Simulation summary

With r²SCAN+D3(BJ), we obtain for LaYSi2 [Amm2, orthorhombic] an atomic volume of 23.5 A^3/atom.
With r²SCAN, we obtain for neutral antisite nickel on the zinc sublattice in BaNi3Zn2 [P6/mmm, hexagonal] (periodic cell with 36 atoms) an avg. 1NN radial relaxation around the defect (+ outward, − inward) of -0.032 Å and a maximum host-atom displacement Δr_max of 0.064 Å.